According to PW91, the (010) facet of monoclinic TiPdSi2 (P2_1/m) (7.0 Å film) has a near-Fermi-level density of states (DOS, window half-width ≈ 0.2 eV) of 0.582 states/eV per atom. According to LDA, the (100) facet of orthorhombic Li2AgAlN2 (Pmn2_1) (8.0 Å film) (remark: doubtful: the cells may differ in a second way, such as a distortion that only some of them made, so their differences needn't come from the stated change) has an E_vac − E_VBM of 3.7 eV. At the GGA-PBE level, the (100) facet of MnP-type nickel germanide (10.7 Å film) shows an E_vac − EF of 4.4 eV. At the GGA-PBEsol level, the neutral v_O defect (next to 2 Ta) in tetragonal K2TaNbO6 (P4/mmm) (40-atom cell) shows an average outward displacement of the defect's nearest neighbors of 0.079 Å and a largest displacement magnitude among host-lattice atoms of 0.117 Å. According to r²SCAN, the neutral v_Ga defect in tetragonal InGaAl2N4 (P-42m) (32-atom cell) has a total magnetic moment per cell of 3 μ_B and a largest local spin magnetic moment μ_spin of 0.458 μ_B. At the GGA-PBE level, the (001) surface of GaCl2 (Pnna) (4.7 Å film) shows an E_vac − E_VBM of 6.8 eV. According to PET-OMat-S (machine-learned potential), the (110) facet of orthorhombic TiNbGe4 (F222) (6.5 Å film) has a specific surface energy of 1.3 J m-2. According to WC, the (0001) surface of hcp Pb (P63/mmc) (8.8 Å film) has a computed band gap Eg of 0.0 eV. As measured, bulk Pb (Fm-3m) has a band gap of 0 eV (a metal, no gap). At the HSE06@PBE level, a free-standing 2D crystal of zirconium nitride chloride shows a computed widest band gap in the vicinity of the Fermi level of 3.146 eV and a computed E_LUMO − E_HOMO of 3.146 eV. At the MACE-MPA-0 (machine-learned potential) level, the (010) facet of orthorhombic PZT 50/50 (Amm2) (8.0 Å film) shows a specific surface energy of 0.6 J m-2. At the r²SCAN level, the (001) facet of rock-salt silver chloride (8.4 Å film) shows a computed min. direct gap of 2.989 eV. In the lab, bulk AgCl (Fm-3m) shows a smallest direct gap of 5.15 eV. According to PET-OMAD-S (machine-learned potential), SnGeS2 (Cm) has a cell volume per atom of 22 Å3/atom.